Simulation summary

According to r2SCAN meta-GGA, an O atom (bonded to 3 Ga; 2.63 Å from the defect) at an O vacancy holding one H (charge -1; as H on metal; the missing O was bonded to 2 In and 1 Ga; nearest metals Ga at 1.8 Å, In at 2.2 Å, Zn at 2.7 Å, Ga at 3.0 Å and In at 3.2 Å) in low-density amorphous InGaZnO4 (4.75 g/cm³) (remark: not checked against measurements; a learned potential made the glass; it may ionize in a larger cell; metals trap two of the electrons, and in HSE06 such forms are almost never as stable as charge +1; without the cell's charged background, about 0.2 eV higher per unit of positive charge; with the core hole its sign may differ) has an O 1s XPS binding energy shift (initial-state approximation) referenced to the mean of all O sites in the defect-free film of 0.66 eV and an initial-state oxygen 1s core-electron binding energy minus that of the same atom without the defect of -0.10 eV.